| compound | space group | system | theory | remark | result |
|---|---|---|---|---|---|
| TiPtAl | P6₃/mmc | - | PBEsol | - | density of electronic states g(E) within roughly 0.2 eV on either side of the Fermi level 0.695 states/eV per atom |
| Pd₃Cu₂ | R3̄m | - | r²SCAN | - | density of electronic states g(E) within roughly 0.2 eV on either side of the Fermi level 0.962 states/eV per atom |
| Y₂Pt₂Co | Immm | P = 15 GPa | AM05 | - | density of electronic states g(E) within roughly 0.2 eV on either side of the Fermi level 0.816 states/eV per atom |
| Cr₂Hf₂C₃ | R3m | - | SG4 | - | density of electronic states g(E) within roughly 0.2 eV on either side of the Fermi level 0.316 states/eV per atom |
| Ti2VSi3 | Amm2 | +1% biaxial strain in the (010) plane, other dimensions held | PBEsol | - | density of electronic states g(E) within roughly 0.2 eV on either side of the Fermi level 0.661 states/eV per atom; energy relative to the unstrained structure 2.863 meV atom⁻¹; avg. in-plane stress (+ = tension) 3.273 GPa |
| Ni₃Ga | I4/mmm | +0.75% strain applied along the [110] axis | HSE06 | - | density of electronic states g(E) within roughly 0.2 eV on either side of the Fermi level 0.459 states/eV per atom; mean magnitude of the group velocity on the Fermi surface 4.667 10⁵ m/s; energy relative to the unstrained structure 0.188 meV atom⁻¹; applied uniaxial stress (σ > 0 for tension) 0.801 GPa |
| SrPd₅ | F4̄3m | - | r²SCAN | - | density of electronic states g(E) within roughly 0.2 eV on either side of the Fermi level 0.754 states/eV per atom; shear modulus (VRH average) 32.73 GPa; Young's modulus (Voigt–Reuss–Hill average) 89.86 GPa; elastic stiffness coefficient c11 155.2 GPa; elastic stiffness coefficient c12 98.93 GPa; elastic stiffness coefficient c44 36.20 GPa |
| TiTe3 | P4/mmm | -2% biaxial strain in the (110) plane | PBEsol+SOC | - | density of electronic states g(E) within roughly 0.2 eV on either side of the Fermi level 1.063 states/eV per atom; largest local magnetic moment (spin contribution) 1.486 μ_B; largest orbital moment magnitude on any atom 0.004 μ_B |
| MnPd₄Cu₃Ni | Fmm2 | - | HSE06 | - | density of electronic states g(E) within roughly 0.2 eV on either side of the Fermi level 0.243 states/eV per atom; spin polarization around the Fermi energy -11.76 %; largest local magnetic moment (spin contribution) 4.227 μ_B |
| Hf₆HgBi₂ | P6̄2m | lattice parameters set to Hf₆ZnBi₂ values | LDA | - | density of electronic states g(E) within roughly 0.2 eV on either side of the Fermi level 0.549 states/eV per atom |
| In₂S₂Te | Immm | - | TM | - | density of electronic states g(E) within roughly 0.2 eV on either side of the Fermi level 0.214 states/eV per atom |
| Ir₅Ni | Cmmm | - | HSE06 | - | density of electronic states g(E) within roughly 0.2 eV on either side of the Fermi level 0.922 states/eV per atom |
| Sc₂Pb₃Ge | Pm | - | HISS | - | density of electronic states g(E) within roughly 0.2 eV on either side of the Fermi level 0.415 states/eV per atom |
| TiCo₄Cu | F4̄3m | - | r²SCAN | doubtful | density of electronic states g(E) within roughly 0.2 eV on either side of the Fermi level 0.935 states/eV per atom; spin polarization around the Fermi energy -55.15 %; largest local magnetic moment (spin contribution) 1.783 μ_B |
| Au5Sn | R32 | -4.5% biaxial strain in the (11-20) plane | OFR2 | - | density of electronic states g(E) within roughly 0.2 eV on either side of the Fermi level 0.301 states/eV per atom |
| 1T-NbS₂ | P3̄m1 | -1.5% strain applied along the [0001] axis | rev-vdW-DF2 | - | density of electronic states g(E) within roughly 0.2 eV on either side of the Fermi level 0.582 states/eV per atom; mean magnitude of the group velocity on the Fermi surface 4.572 10⁵ m/s; energy relative to the unstrained structure 1.061 meV atom⁻¹; applied uniaxial stress (σ > 0 for tension) -0.928 GPa |